Computed values

When the reaction Ru(EtCp)(dmpd)* → Ru(CH3C(CH)CHC(CH2)CH3)(EtCp)* + H* on Ru(10-15) (dmpd: 2,4-dimethylpentadienyl) is calculated with harmonic transition-state theory on r2SCAN+rVV10//rev-vdW-DF2 (remark: the same calculation in rev-vdW-DF2 missed its lab check on barriers; an adsorbate's ring lies on the surface, and has nearly left its metal), the log10 of the reverse rate constant in s⁻¹ at 300 °C, per site at unit coverages is -4.4.